Simulation summary

r2SCAN, harmonic gives Bi₁₅ScV₁₆O₆₄ (bismuth scandium vanadium oxide) (space group I-4m2, no. 119) a min ω_opt(Γ) (r2SCAN, < 0 if imaginary) of 34 cm^-1, a r2SCAN frequency of the highest-lying Γ phonon before the LO-TO correction of 915 cm^-1, a lowest r2SCAN vibrational frequency among modes that double the unit cell (negative for an imaginary mode) of 25 cm^-1, a r2SCAN most negative phonon frequency (0 if no imaginary modes) of 0 cm^-1, an upper limit of the r2SCAN phonon spectrum of 933 cm^-1 and an average phonon frequency (r2SCAN) of 345 cm^-1. r2SCAN+rVV10, harmonic predicts that Pb₃₁SnSe₃₂ (lead tin selenide) (space group Pm-3m, no. 221) has a min ω_opt(Γ) (r2SCAN, < 0 if imaginary) of 21 cm^-1, a r2SCAN frequency of the highest-lying Γ phonon before the LO-TO correction of 147 cm^-1, a lowest r2SCAN vibrational frequency among modes that double the unit cell (negative for an imaginary mode) of 37 cm^-1, a r2SCAN most negative phonon frequency (0 if no imaginary modes) of 0 cm^-1, an upper limit of the r2SCAN phonon spectrum of 155 cm^-1 and an average phonon frequency (r2SCAN) of 82 cm^-1. r2SCAN+rVV10, harmonic gives Bi₂OS₂ (space group P4/nmm, no. 129) a min ω_opt(Γ) (r2SCAN, < 0 if imaginary) of 25 cm^-1, a r2SCAN frequency of the highest-lying Γ phonon before the LO-TO correction of 483 cm^-1, a lowest r2SCAN vibrational frequency among modes that double the unit cell (negative for an imaginary mode) of 13 cm^-1, a r2SCAN most negative phonon frequency (0 if no imaginary modes) of 0 cm^-1, an upper limit of the r2SCAN phonon spectrum of 513 cm^-1 and an average phonon frequency (r2SCAN) of 181 cm^-1. r2SCAN+rVV10, harmonic gives Y₃GeN₂ (space group P6₃/mmc, no. 194) a min ω_opt(Γ) (r2SCAN, < 0 if imaginary) of 54 cm^-1, a r2SCAN frequency of the highest-lying Γ phonon before the LO-TO correction of 488 cm^-1, a lowest r2SCAN vibrational frequency among modes that double the unit cell (negative for an imaginary mode) of 20 cm^-1, a r2SCAN most negative phonon frequency (0 if no imaginary modes) of 0 cm^-1, an upper limit of the r2SCAN phonon spectrum of 496 cm^-1 and an average phonon frequency (r2SCAN) of 247 cm^-1. r2SCAN, harmonic gives Zr₂Si (zirconium silicide) (space group I4/mcm, no. 140) a min ω_opt(Γ) (r2SCAN, < 0 if imaginary) of 151 cm^-1, a r2SCAN frequency of the highest-lying Γ phonon before the LO-TO correction of 339 cm^-1, a lowest r2SCAN vibrational frequency among modes that double the unit cell (negative for an imaginary mode) of 107 cm^-1, a r2SCAN most negative phonon frequency (0 if no imaginary modes) of 0 cm^-1, an upper limit of the r2SCAN phonon spectrum of 340 cm^-1 and an average phonon frequency (r2SCAN) of 212 cm^-1. r2SCAN, harmonic predicts that δ-TaN (space group Fm-3m, no. 225) has a min ω_opt(Γ) (r2SCAN, < 0 if imaginary) of 395 cm^-1, a r2SCAN frequency of the highest-lying Γ phonon before the LO-TO correction of 395 cm^-1, a lowest r2SCAN vibrational frequency among modes that double the unit cell (negative for an imaginary mode) of -313 cm^-1, a r2SCAN most negative phonon frequency (0 if no imaginary modes) of -313 cm^-1 and an upper limit of the r2SCAN phonon spectrum of 597 cm^-1. r2SCAN, harmonic gives CsCl-type ScCo a min ω_opt(Γ) (r2SCAN, < 0 if imaginary) of 220 cm^-1, a r2SCAN frequency of the highest-lying Γ phonon before the LO-TO correction of 229 cm^-1, a lowest r2SCAN vibrational frequency among modes that double the unit cell (negative for an imaginary mode) of 143 cm^-1, a r2SCAN most negative phonon frequency (0 if no imaginary modes) of 0 cm^-1, an upper limit of the r2SCAN phonon spectrum of 314 cm^-1 and an average phonon frequency (r2SCAN) of 193 cm^-1. r2SCAN+rVV10, harmonic predicts that Hf₃ZnO (hafnium zinc oxide) (space group Cmcm, no. 63) has a min ω_opt(Γ) (r2SCAN, < 0 if imaginary) of 81 cm^-1, a r2SCAN frequency of the highest-lying Γ phonon before the LO-TO correction of 443 cm^-1, a lowest r2SCAN vibrational frequency among modes that double the unit cell (negative for an imaginary mode) of 44 cm^-1, a r2SCAN most negative phonon frequency (0 if no imaginary modes) of 0 cm^-1, an upper limit of the r2SCAN phonon spectrum of 443 cm^-1 and an average phonon frequency (r2SCAN) of 190 cm^-1. r2SCAN, harmonic gives Ca₇SnMo₈O₃₂ (calcium tin molybdenum oxide) (space group I-4, no. 82) (element: Sn) a min ω_opt(Γ) (r2SCAN, < 0 if imaginary) of 51 cm^-1, a r2SCAN frequency of the highest-lying Γ phonon before the LO-TO correction of 897 cm^-1, a lowest r2SCAN vibrational frequency among modes that double the unit cell (negative for an imaginary mode) of 29 cm^-1, a r2SCAN most negative phonon frequency (0 if no imaginary modes) of 0 cm^-1, an upper limit of the r2SCAN phonon spectrum of 908 cm^-1 and an average phonon frequency (r2SCAN) of 368 cm^-1. r2SCAN, harmonic predicts that Mg3Zn12SnSe16 (space group I-4m2) has a min ω_opt(Γ) (r2SCAN, < 0 if imaginary) of -20 cm^-1, a r2SCAN frequency of the highest-lying Γ phonon before the LO-TO correction of 302 cm^-1, a lowest r2SCAN vibrational frequency among modes that double the unit cell (negative for an imaginary mode) of -26 cm^-1, a r2SCAN most negative phonon frequency (0 if no imaginary modes) of -26 cm^-1 and an upper limit of the r2SCAN phonon spectrum of 306 cm^-1. r2SCAN, harmonic gives Ba₂HfTiO₆ (barium hafnium titanium oxide) (space group Fm-3m, no. 225) a min ω_opt(Γ) (r2SCAN, < 0 if imaginary) of 123 cm^-1, a r2SCAN frequency of the highest-lying Γ phonon before the LO-TO correction of 786 cm^-1, a lowest r2SCAN vibrational frequency among modes that double the unit cell (negative for an imaginary mode) of 90 cm^-1, a r2SCAN most negative phonon frequency (0 if no imaginary modes) of 0 cm^-1, an upper limit of the r2SCAN phonon spectrum of 786 cm^-1 and an average phonon frequency (r2SCAN) of 296 cm^-1. r2SCAN, harmonic predicts that KMgBi intermetallic (space group P4/nmm, no. 129) has a min ω_opt(Γ) (r2SCAN, < 0 if imaginary) of 58 cm^-1, a r2SCAN frequency of the highest-lying Γ phonon before the LO-TO correction of 252 cm^-1, a lowest r2SCAN vibrational frequency among modes that double the unit cell (negative for an imaginary mode) of 20 cm^-1, a r2SCAN most negative phonon frequency (0 if no imaginary modes) of 0 cm^-1, an upper limit of the r2SCAN phonon spectrum of 257 cm^-1 and an average phonon frequency (r2SCAN) of 121 cm^-1. r2SCAN, harmonic predicts that Na₂ZnS₂ (sodium zinc sulfide) (space group Ibam, no. 72) has a min ω_opt(Γ) (r2SCAN, < 0 if imaginary) of 78 cm^-1, a r2SCAN frequency of the highest-lying Γ phonon before the LO-TO correction of 320 cm^-1, a lowest r2SCAN vibrational frequency among modes that double the unit cell (negative for an imaginary mode) of 47 cm^-1, a r2SCAN most negative phonon frequency (0 if no imaginary modes) of 0 cm^-1, an upper limit of the r2SCAN phonon spectrum of 335 cm^-1 and an average phonon frequency (r2SCAN) of 172 cm^-1. harmonic phonons (r2SCAN, with PBEsol's Born charges) predicts that Gd₃CuO₆ (gadolinium copper oxide) (space group P-1, no. 2) has a min ω_opt(Γ) (r2SCAN, < 0 if imaginary) of 73 cm^-1, a r2SCAN frequency of the highest-lying Γ phonon before the LO-TO correction of 633 cm^-1, a lowest r2SCAN vibrational frequency among modes that double the unit cell (negative for an imaginary mode) of -34 cm^-1, a r2SCAN most negative phonon frequency (0 if no imaginary modes) of -34 cm^-1 and an upper limit of the r2SCAN phonon spectrum of 653 cm^-1. r2SCAN, harmonic gives PbGe₇ (lead germanide) (space group P-43m, no. 215) a min ω_opt(Γ) (r2SCAN, < 0 if imaginary) of 53 cm^-1, a r2SCAN frequency of the highest-lying Γ phonon before the LO-TO correction of 262 cm^-1, a lowest r2SCAN vibrational frequency among modes that double the unit cell (negative for an imaginary mode) of 42 cm^-1, a r2SCAN most negative phonon frequency (0 if no imaginary modes) of 0 cm^-1, an upper limit of the r2SCAN phonon spectrum of 267 cm^-1 and an average phonon frequency (r2SCAN) of 168 cm^-1. r2SCAN+rVV10, harmonic predicts that Hg₂ZnSe₃ (mercury zinc selenide) (space group Cc, no. 9) has a min ω_opt(Γ) (r2SCAN, < 0 if imaginary) of 19 cm^-1, a r2SCAN frequency of the highest-lying Γ phonon before the LO-TO correction of 213 cm^-1, a lowest r2SCAN vibrational frequency among modes that double the unit cell (negative for an imaginary mode) of 16 cm^-1, a r2SCAN most negative phonon frequency (0 if no imaginary modes) of 0 cm^-1, an upper limit of the r2SCAN phonon spectrum of 217 cm^-1 and an average phonon frequency (r2SCAN) of 119 cm^-1.